First-principles data

monoclinic C₁₁H₁₄Cl₃NO₆ (P2₁) by r2SCAN+rVV10 -> formation energy -0.39 eV atom⁻¹
Ca2NF (I41/amd) by r2SCAN meta-GGA -> calcium electric field gradient (Vzz) -6.72 ×10²¹ V/m², Ca-site field-gradient asymmetry parameter 0.63, magnitude of e²qQ/h at the Ca site 6.63 MHz, highest zero-field quadrupole resonance frequency of the Ca nuclei 1.36 MHz, nitrogen electric field gradient (Vzz) -0.89 ×10²¹ V/m², N-site field-gradient asymmetry parameter 0.00
monoclinic Cs₂MgU₂Se₆ (C2/m) by r2SCAN+rVV10 -> magnitude of e²qQ/h at the Mg site 0.754 MHz, highest zero-field quadrupole resonance frequency of the Mg nuclei 0.217 MHz
Ba2Bi2O5 (P4/mmm) by r2SCAN meta-GGA -> color coordinate L* 54, CIELAB a* 3, colour coordinate b* 0.00, CIELAB chroma C* 3
Ac2PtO4 (Cmce) by HSE06 hybrid DFT -> computed energy band gap 1.63 eV
orthorhombic BiCu₂O₂(PO₄) (Pnma) by HSE06 hybrid DFT -> computed energy band gap 3.64 eV
triclinic SrCaAs₂O₇ (P-1) by r2SCAN meta-GGA -> electron band mass 0.50 m_e
Cs2AgSrF6 (I4/mmm) by HSE06 hybrid DFT -> maximum absolute local magnetic moment on Ag (atomic-sphere integration) 0.64 μB, maximum absolute local magnetic moment on F (atomic-sphere integration) 0.10 μB
triclinic Np₂Cl₈F (P-1) by HSE06 hybrid DFT -> computed energy band gap 0.22 eV
tetragonal Mn₄NiIrAl₂ (P-4m2) by r2SCAN+SOC -> anisotropy constant K -2.04 MJ/m³, MCA energy -0.34 meV per magnetic atom, spin magnetisation 0.16 T
orthorhombic Mg₅ZrPd₆ (Immm) by r2SCAN meta-GGA -> interband contribution to ε2 at 3 eV 8.4, interband contribution to ε2 at 5 eV 5.1
orthorhombic ScTaB₃ (Cmcm) by r2SCAN meta-GGA -> V/N 10.4 Å3/atom
monoclinic Sr₂Ca₃P₄ (P2₁/c) by r2SCAN meta-GGA -> hole eff. mass (9° from [10−1]) 0.51 m_e, hole eff. mass (14° from [101]) 1.8 m_e, hole effective mass along [010] 3.1 m_e
hexagonal YbCuBi (P6₃mc) by r2SCAN meta-GGA (remark: metallic, and in good metals electrons carry most of the heat) -> Pugh's ratio B/G 1.77, speed of longitudinal sound waves 3.11 km/s, vt 1.77 km/s, mean acoustic wave velocity 1.96 km/s, Debye temperature 205 K, amorphous limit of the lattice thermal conductivity 0.46 W m-1 K-1
Ni2PtGe (I4/mcm) by r2SCAN meta-GGA -> formation energy -0.28 eV atom⁻¹
monoclinic K₃CeNp₂S₆ (C2/m) by r2SCAN+rVV10 -> net magnetization 0.75 μB/atom